According to r2SCAN on r2SCAN+rVV10 geometries, the reaction Si-O + NH3 → Si-NH2 + H-O of one molecule with one Si-O bond in amorphous MgSiO3 (at one 1.56 Å bond picked for a low transition state and for a low product, with the attacked Si bonded to 4 O, and the leaving O to 1 Si and 1 Mg at an angle of 135° to the bond) (remark: barely checked against measurements; a learned potential made the glass; other bonds change too; probably about 0.2 eV too low, to judge by coupled cluster on molecules; the search is unsure in glasses with a metal; includes the molecule's move from another atom, where it may react more easily; the attacked bond doesn't fully break; a higher saddle may lie on the way) has an activation barrier (from the molecule's lowest state beside the bond) of 1.48 eV.
At the r2SCAN+rVV10 level, the reaction Si-H* + MoO2Cl2 → Si-MoO2Cl* + HCl (with one of its O inserted into a bond of the surface) on H-terminated Si(100)-(2×1), one H per surface dimer atom (lateral cell area: 1.18 nm²) (remark: this method missed its lab check on barriers; a lower, reacted state exists; a spin crossing wasn't calculated; a structure isn't fully relaxed; other bonds change too; the saddle may be that of another motion) shows an activation barrier (from the adsorbed state) of 1.09 eV.
At the ωB97M-V//r2SCAN+rVV10 level, the reaction Mo(C6H6)(C6H6·H)* + H2 → Mo(C6H6·H)(H2)* + C6H6 (with further changes of bonds, with the co-reactant's H-H bond parted) on amorphous SiO2 with 4.1 OH per nm², carrying the product of O-H* + Mo(C6H6)2 → O-Mo(C6H6)(C6H6·H)* (1.45 nm² cell) (remark: not checked against measurements; a lower path may exist; from a constrained structure, not a true saddle; one patch of a glass that a learned potential made; the precursor's own reaction is doubtful; the slab has a lower form) shows an activation barrier (from the adsorbed state) of 1.26 eV and a transition-state energy (relative to the separated reactants) of 1.16 eV.
At the ωB97M-V//r2SCAN+rVV10 level, the reaction Ru(chd)(CO)2* + H2 → Ru(chd)(CO)(H2)* + CO (with the co-reactant's H-H bond parted) on amorphous Si3N4 with 4.3 NH2 and 4.3 NH per nm², carrying the product of Ru(chd)(CO)3 → Ru(chd)(CO)2* + CO (lateral cell area: 1.16 nm²) (remark: not checked against measurements; a lower path may exist; its edge-sharing tetrahedra may be unusually reactive; one patch of a glass that a learned potential made; the slab has a lower form) shows an activation barrier (from the adsorbed state) of 1.74 eV and a transition-state energy (relative to the separated reactants) of 1.51 eV.